formula	symmetry	theory	result
Cs3ZrTeI5	Cmmm	DFT-HSE06	calculated minimum vertical gap between the valence and conduction bands 1.83 eV; calculated band gap including spin-orbit coupling 1.63 eV
ordered CuGa0.5Al0.5Se2	I-4, No. 82	DFT-r2SCAN	calculated minimum vertical gap between the valence and conduction bands 0.98 eV
La5GaTi4O17 (lanthanum gallium titanium oxide)	Pnnm, No. 58	DFT-r2SCAN	calculated minimum vertical gap between the valence and conduction bands 3.17 eV
Fe3ScO6 (iron scandium oxide)	Ia-3, No. 206	DFT-HSE06	calculated minimum vertical gap between the valence and conduction bands 3.37 eV